First-principles data

Compound  Space group  Case  Method  Remark  Result
Ba3Al5  P63/mmc  neutral Ba vacancy (14-fold site), 32-atom cell  MS-B86bl  -  D(E) averaged from about 0.4 eV below to about 0.4 eV above E_F 0.485 states/eV per atom
NbCoB2  Pnma, no. 62  -  LDA  -  D(E) averaged from about 0.4 eV below to about 0.4 eV above E_F 0.546 states/eV per atom
Zr4Ni7Ge6  Im-3m  Ga substituting for Ge, 1 in 12  HSE06  -  D(E) averaged from about 0.4 eV below to about 0.4 eV above E_F 0.605 states/eV per atom
Pd12AuIn3  P4/mmm  neutral Pd vacancy (site 5 of 5), 32-atom cell  rev-vdW-DF2  -  D(E) averaged from about 0.4 eV below to about 0.4 eV above E_F 0.796 states/eV per atom
ZrPdSb  Pnma, no. 62  neutral Pd on the Zr site, periodic cell with 24 atoms  HSE06  -  D(E) averaged from about 0.4 eV below to about 0.4 eV above E_F 0.343 states/eV per atom
Sc2Pt4AlSi3  P-4m2  neutral Si-on-Sc antisite, 40-atom cell  r2SCAN  -  D(E) averaged from about 0.4 eV below to about 0.4 eV above E_F 0.449 states/eV per atom
Nb5V3C3N5  P3m1, no. 156  Hf incorporated on the Nb sublattice (site 1 of 5), dopant: Hf, 5%  r2SCAN+D3(BJ)-ATM  -  D(E) averaged from about 0.4 eV below to about 0.4 eV above E_F 0.509 states/eV per atom
Nb2Co3Cu  R-3m, no. 166  neutral Cu on the Co site, periodic cell with 24 atoms  HSE06  -  D(E) averaged from about 0.4 eV below to about 0.4 eV above E_F 0.778 states/eV per atom
Zr2TiGa2  C2/m, no. 12  Nb incorporated on the Ti sublattice, sublattice concentration 1/7  r2SCAN  -  D(E) averaged from about 0.4 eV below to about 0.4 eV above E_F 0.872 states/eV per atom
Hf2Pd3In  P-3m1  Mg substituting for In, 1 in 6  PBEsol  -  D(E) averaged from about 0.4 eV below to about 0.4 eV above E_F 0.644 states/eV per atom
BaPdZn2  Cmcm, no. 63  Ag incorporated on the Pd sublattice, sublattice concentration 1/8  r2SCAN  -  D(E) averaged from about 0.4 eV below to about 0.4 eV above E_F 0.464 states/eV per atom
Sr2Pd4AuGa3  P-4m2, no. 115  -  PBEsol  -  D(E) averaged from about 0.4 eV below to about 0.4 eV above E_F 0.465 states/eV per atom
Cu4TlS3  P4/mmm  neutral Cu interstitial, 32-atom cell  PBEsol  -  D(E) averaged from about 0.4 eV below to about 0.4 eV above E_F 0.409 states/eV per atom
Y3PtIn5  P31m, no. 157  -  PBEsol  -  D(E) averaged from about 0.4 eV below to about 0.4 eV above E_F 0.321 states/eV per atom
Ag6BiPSe8  F-43m, no. 216  -  r2SCAN  -  D(E) averaged from about 0.4 eV below to about 0.4 eV above E_F 0.459 states/eV per atom; mixing energy relative to Ag3BiSe4 and Ag3PSe4 in the P-43m structure 27.21 meV/atom
VMoO5 (vanadyl molybdate)  P4/n, no. 85  -  PBEsol  doubtful: the average over energy may be far from the value at the Fermi level itself, and can even change the other way  D(E) averaged from about 0.4 eV below to about 0.4 eV above E_F 0.291 states/eV per atom
Ru9Zn7Sb8  Fm-3m, no. 225  In incorporated on the Zn sublattice (8-fold site), sublattice concentration 1/7  r2SCAN  -  D(E) averaged from about 0.4 eV below to about 0.4 eV above E_F 0.464 states/eV per atom
HfRh4Zn2Si  P4/mmm, no. 123  -  r2SCAN  -  D(E) averaged from about 0.4 eV below to about 0.4 eV above E_F 0.232 states/eV per atom
Pd8Si2S  P-1  neutral Si vacancy, 33-atom cell  r2SCAN  -  D(E) averaged from about 0.4 eV below to about 0.4 eV above E_F 0.437 states/eV per atom
Hf2TaMoSi2  Pmc21, no. 26  -  vdW-DF-cx  -  D(E) averaged from about 0.4 eV below to about 0.4 eV above E_F 0.304 states/eV per atom
Zr5P2Se4  C2/m, no. 12  neutral P on the Zr site (site 3 of 3), periodic cell with 33 atoms  HISS  -  D(E) averaged from about 0.4 eV below to about 0.4 eV above E_F 0.245 states/eV per atom
Pd2Ni2AgIn5  P3m1, no. 156  neutral Ni vacancy (site 2 of 2), periodic cell with 30 atoms  r2SCAN  -  D(E) averaged from about 0.4 eV below to about 0.4 eV above E_F 0.404 states/eV per atom
CoPt4Cu7  P2/m, no. 10  -  HSE06  -  D(E) averaged from about 0.4 eV below to about 0.4 eV above E_F 0.295 states/eV per atom; spin polarisation near the Fermi level -3.57 %; maximum spin magnetic moment on a single atom 2.450 Bohr magnetons
Hf2TiNi2  C2/m, no. 12  Al incorporated on the Ni sublattice, sublattice concentration 1/14  HSEsol  -  D(E) averaged from about 0.4 eV below to about 0.4 eV above E_F 0.763 states/eV per atom
CuAg6Pd5Sn4  Fmm2, no. 42  -  HSE06  -  D(E) averaged from about 0.4 eV below to about 0.4 eV above E_F 0.290 states/eV per atom
Ti3Pd4  R-3, no. 148  Co incorporated on the Pd sublattice (8-fold site), sublattice concentration 1/16  HSE06  -  D(E) averaged from about 0.4 eV below to about 0.4 eV above E_F 0.592 states/eV per atom
Pd4NiCu3  P4/mmm, no. 123  -  PBEsol  -  D(E) averaged from about 0.4 eV below to about 0.4 eV above E_F 1.002 states/eV per atom; spin polarisation near the Fermi level -32.40 %; maximum spin magnetic moment on a single atom 0.883 Bohr magnetons
TiIr7  Fm-3m  Au substituting for Ir (next to 10 Ir and 2 Ti), 1 in 28  MS-B86bl  -  D(E) averaged from about 0.4 eV below to about 0.4 eV above E_F 0.733 states/eV per atom
ScHf2Pt9  P4/mmm, no. 123  neutral interstitial O, periodic cell with 24 atoms  PBEsol  -  D(E) averaged from about 0.4 eV below to about 0.4 eV above E_F 0.435 states/eV per atom
Ta2WMoSe8  P3m1, no. 156  P incorporated on the Se sublattice (site 1 of 8), sublattice concentration 1/24  optB88-vdW  -  D(E) averaged from about 0.4 eV below to about 0.4 eV above E_F 0.357 states/eV per atom
LaThPt4Si4  C2/m, no. 12  neutral Si vacancy (site 2 of 2), periodic cell with 30 atoms  HSE12s  -  D(E) averaged from about 0.4 eV below to about 0.4 eV above E_F 0.407 states/eV per atom
SrFe2OS2  Pmmn, no. 59  Ga incorporated on the Fe sublattice, dopant: Ga, 25%  MGGAC  not the ground state  D(E) averaged from about 0.4 eV below to about 0.4 eV above E_F 0.285 states/eV per atom; spin polarisation near the Fermi level -99.97 %; net spin magnetization integrated over the cell 11 Bohr magnetons; maximum spin magnetic moment on a single atom 3.533 Bohr magnetons